First-principles data

compound & space group & case & method & remark & result \\
\hline
BiSnIn$_{2}$Au & P3m1, #156 & +1.5% biaxial strain in the (0001) plane & BLYP & - & mean atomic volume 32.5 A^3/atom \\
OsMnBaO$_{6}$ & P312, #149 & -4.5% biaxial strain in the (0001) plane & HSEsol & - & net spin moment 0.33 Bohr magnetons per atom \\
SnCo$_{2}$Ni$_{5}$ & I4/mmm, #139 & - & r2SCAN & - & a-axis length 3.587 Å; unit-cell edge length c 14.47 Å; ρ 9.456 g/cc; mean nearest-neighbor separation 2.468 Å \\
ordered Mg$_{0.6}$Hg$_{0.4}$Se & I-4m2, #119 & +0.75% biaxial strain in the (001) plane & HSE06 & - & mean atomic volume 27.7 A^3/atom \\
V$_{2}$Ti$_{2}$C$_{3}$ & R3m, #160 & - & LAK & doubtful: the average over energy may be far from the value at the Fermi level itself, and can even change the other way & density of states within about 0.2 eV of the Fermi energy 0.383 states/eV per atom \\
TiIn$_{2}$FCl$_{4}$ & P4/mmm, #123 & - & r2SCAN & - & net spin moment 0.12 Bohr magnetons per atom \\
NbMo2O6 & P42/mnm & - & r2SCAN & - & mean atomic volume 11.4 A^3/atom \\
Sn$_{3}$VSe$_{5}$Te$_{3}$ & P3m1, #156 & - & rVV10 & - & density of states within about 0.4 eV of the Fermi energy 0.571 states/eV per atom; spin polarization ratio near the Fermi energy 33.66 %; largest local magnetic moment (spin contribution) 1.625 μ_B \\